Computed values

amorphous HfO2 bearing 6.7 fluorine atoms per square nanometer, tetrakis(dimethylamido)hafnium adsorbed, 1.19 nm² cell, gas at 10 Pa by transition-state theory on r2SCAN+rVV10 (remark: not checked against measurements; one patch of a glass that a learned potential made; the slab has a lower form) => log10 of the equilibrium fractional coverage by the intact molecule at 250 °C, ignoring reactions 0.0